First-principles data

We ran RPBE ΔSCF on r²SCAN+rVV10 geometries on a surface Mo atom (bonded to 10 Mo, and to O of the adsorbate; 0.1 Å above the adsorbate-free surface's top heavy atom; one of 2 alike) beside intact adsorbed MeSO3H on adsorbate-free Mo(110) (θ = 0.89 nm⁻²) (remark: its lab check passed, but had no case like this; at best metastable, as a reacted form is lower) and found that its core-level Mo 3d5/2 binding energy (from the Fermi level, calibrated to one measured line) is 227.79 eV and its core-level Mo 3d5/2 binding-energy shift (relative to the substrate's own line) is -0.11 eV. When a Mo atom (bonded to O and 4 Cl, and to O of the surface) of intact adsorbed MoOCl4 on amorphous HfO2 with 6.7 OH per nm² (coverage 0.84 per nm²) is calculated with HSE06 ΔSCF on r²SCAN+rVV10 geometries (remark: its lab check passed, but had no case like this; one small patch, and a learned potential made the glass; its calibration, in a metal, may not carry over; at best metastable, as a reacted form is lower; a bond of the surface opens; less sure, as electrons probably drifted into a level that the hole pulls down; functionals disagree widely; less sure for a transition metal in a compound), the core-level Mo 3d5/2 binding energy (from the vacuum level of the adsorbate-free surface, calibrated to one measured line) is 238.25 eV. We ran PBEsol ΔSCF on r²SCAN+rVV10 geometries on a Mo atom (in C5MoO5; bonded to 5 C, and to 2 Ge of the surface) of reacted Mo(CO)6 (split into C5MoO5 (on Ge) and CO (on Ge)) on clean Ge(100)-p(2×2) surface with asymmetric dimers (θ = 0.78 nm⁻²) (remark: its lab check passed, but had no case like this; its calibration, in a metal, may not carry over; other products may be lower; less sure for a transition metal in a compound) and found that its core-level Mo 3d5/2 binding energy (from the vacuum level of the adsorbate-free surface, calibrated to one measured line) is 232.91 eV. When a Mo atom (in ClMoO2; bonded to 2 O and Cl, and to 2 O of the surface) of the adsorbed product of the step MoO2Cl2 → MoO2Cl* + Cl* on bare wurtzite ZnO(10-10) surface (θ = 0.75 nm⁻²) is calculated with HSE06 ΔSCF on r²SCAN+rVV10 geometries (remark: its lab check passed, but had no case like this; its calibration, in a metal, may not carry over; the product may have lower forms; less sure, as electrons probably drifted into a level that the hole pulls down; functionals disagree widely; less sure for a transition metal in a compound), the core-level Mo 3d5/2 binding energy (from the vacuum level of the adsorbate-free surface, calibrated to one measured line) is 238.52 eV. We ran PBEsol ΔSCF on r²SCAN+rVV10 geometries on a Mo atom (in Cl2MoO; bonded to O and 2 Cl, and to 2 W of the surface) of the adsorbed product of the step MoO2Cl2 → MoOCl2* + O* on adsorbate-free W(110) (θ = 0.88 nm⁻²) (remark: its lab check passed, but had no case like this; its calibration, in a metal, may not carry over; the product may have lower forms; less sure for a transition metal in a compound) and found that its core-level Mo 3d5/2 binding energy (from the Fermi level, calibrated to one measured line) is 227.92 eV. We ran HSE06 ΔSCF on r²SCAN+rVV10 geometries on a Mo atom (in Cl2HMoO2; bonded to 2 O, H and 2 Cl, and to Si of the surface) of reacted MoO2Cl2 (split into Cl2MoO (on H and Si) and O (on Si)) on Si(111), with one H on each top Si atom (coverage 0.87 per nm²) (remark: its lab check passed, but had no case like this; its calibration, in a metal, may not carry over; other products may be lower; less sure, as electrons probably drifted into a level that the hole pulls down; less sure for a transition metal in a compound) and found that its core-level Mo 3d5/2 binding energy (from the vacuum level of the adsorbate-free surface, calibrated to one measured line) is 235.10 eV. When a Mo atom (bonded to O and 4 Cl) of intact adsorbed MoOCl4 on TiN(111), with a full layer of O in the places of the next N, and H on one O in three (coverage 1.08 per nm²) is calculated with RPBE ΔSCF on r²SCAN+rVV10 geometries (remark: its lab check passed, but had no case like this; an idealized termination; its calibration, in a metal, may not carry over; a bond of the surface opens; about the mean of a spin-split line; less sure for a transition metal in a compound), the core-level Mo 3d5/2 binding energy (from the Fermi level, calibrated to one measured line) is 228.92 eV. When a Mo atom (bonded to 6 C) of intact adsorbed Mo(CO)6 on pristine monoclinic ZrO2(-111) (θ = 0.75 nm⁻²) is calculated with r²SCAN ΔSCF on r²SCAN+rVV10 geometries (remark: its lab check passed, but had no case like this; its calibration, in a metal, may not carry over; less sure for a transition metal in a compound), the core-level Mo 3d5/2 binding energy (from the vacuum level of the adsorbate-free surface, calibrated to one measured line) is 233.12 eV. When a Mo atom (bonded to 4 N, and to N of the surface) of intact adsorbed Mo(NMe2)4 on non-crystalline Si3N4 functionalized with NH2 at 4.3 groups/nm² and NH at 4.3 groups/nm² (θ = 0.86 nm⁻²) is calculated with PBEsol ΔSCF on r²SCAN+rVV10 geometries (remark: its lab check passed, but had no case like this; one small patch, and a learned potential made the glass; the surface is metastable, as it has a lower form; partly dissociated, with a bond stretched by over 18%; its calibration, in a metal, may not carry over; a bond of the surface opens; less sure for a transition metal in a compound), the core-level Mo 3d5/2 binding energy (from the vacuum level of the adsorbate-free surface, calibrated to one measured line) is 233.26 eV.